{"compound": "NbS2", "system": "ultrathin sheet", "method": "DFT (r2SCAN)", "electron work function [eV]": 5.44}
{"compound": "NbSnS4", "system": "ultrathin sheet", "method": "PW91+SOC", "electron work function [eV]": 6.06}
{"compound": "HfSeTe", "system": "sheet, on the lattice of MoSeTe", "method": "DFT (r2SCAN)", "electron work function [eV]": 4.47}
{"compound": "WVS2Te2", "system": "ultrathin sheet, under an in-plane biaxial strain of +1.5%", "method": "DFT (r2SCAN)", "remark": "doubtful", "electron work function [eV]": 4.74}
{"compound": "TiMoTe4", "system": "ultrathin sheet, in the WMoTe4 lattice", "method": "optB88-vdW", "electron work function [eV]": 5.01}
{"compound": "ordered ReS1.5Se0.5", "system": "ultrathin sheet", "method": "rSCAN", "remark": "doubtful", "electron work function [eV]": 4.52}
{"compound": "WReS3Se", "system": "sheet", "method": "rev-vdW-DF2", "remark": "doubtful", "electron work function [eV]": 4.58}
{"compound": "FeCoSeTe", "system": "ultrathin sheet", "method": "DFT (PBE)", "remark": "doubtful", "electron work function [eV]": 3.80}
{"compound": "VCl3", "system": "ultrathin sheet, in the CrCl3 lattice", "method": "DFT (PBE)", "electron work function [eV]": 5.85}
{"compound": "NbWTe4", "system": "ultrathin sheet, uniaxial strain of +3% in the sheet plane, transverse to the shortest primitive vector, no Poisson relaxation", "method": "DFT (PBEsol)", "electron work function [eV]": 5.03}
{"compound": "ordered HfSnTe0.5S1.5Se2", "system": "ultrathin sheet, under an in-plane biaxial strain of -2%", "method": "DFT (PBEsol)", "electron work function [eV]": 5.78}
{"compound": "TiS2", "system": "ultrathin sheet", "method": "DFT (LDA)", "electron work function [eV]": 5.94}
{"compound": "Ti2Te3S", "system": "sheet", "method": "DFT (PBEsol)", "electron work function [eV]": 5.00}
{"compound": "HfMoTe4", "system": "ultrathin sheet, under an in-plane biaxial strain of +1.6%", "method": "DFT (PBEsol)", "electron work function [eV]": 5.23}
{"compound": "GeBiGaTe4", "system": "sheet", "method": "DFT (PBEsol)", "remark": "doubtful", "electron work function [eV]": 4.44}
{"compound": "NbSSe", "system": "ultrathin sheet", "method": "DFT (PBEsol)", "remark": "doubtful", "electron work function [eV]": 5.88}
{"compound": "FeCoO4", "system": "sheet, +1% biaxial strain in its plane", "method": "DFT (LDA)", "electron work function [eV]": 7.61}
{"compound": "SrHfSe6", "system": "sheet", "method": "DFT (PBEsol)", "remark": "doubtful", "electron work function [eV]": 4.67}
{"compound": "MoVS4", "system": "ultrathin sheet, uniaxial ΔL/L0 = -1% along the in-plane direction orthogonal to a shortest lattice vector", "method": "optB86b-vdW", "electron work function [eV]": 6.09}
{"compound": "LuNbS6", "system": "ultrathin sheet, uniaxial ΔL/L0 = +3% along the in-plane direction orthogonal to a shortest lattice vector", "method": "WC", "electron work function [eV]": 5.86}
{"compound": "WSSe", "system": "ultrathin sheet", "method": "DFT (PBE)", "remark": "doubtful", "electron work function [eV]": 4.90}
{"compound": "TaTiS2Se2", "system": "ultrathin sheet", "method": "PW91", "electron work function [eV]": 5.69}
{"compound": "TiSTe", "system": "sheet", "method": "DFT (r2SCAN)", "remark": "doubtful", "electron work function [eV]": 5.05}
{"compound": "HfNbS4", "system": "ultrathin sheet, under an in-plane biaxial strain of +1%", "method": "DFT (r2SCAN)", "electron work function [eV]": 5.45}